First-principles data

[rSCAN] Ti2MgSrO6 (No. 107) (remark: doubtful): mean electron effective mass = 0.90 m_e
[DFT (r2SCAN)] In2Sc2YN5 (No. 44), (001) in-plane biaxial strain of +1%: mean electron effective mass = 0.33 m_e
[PBEsol+D3(BJ)] AlInPAs (No. 25), uniaxially strained by +2% along [100], zero transverse strain: mean electron effective mass = 0.09 m_e
[DFT (PBEsol)] VTaSc2O8 (No. 82), (001) in-plane biaxial strain of -3%: mean electron effective mass = 3.32 m_e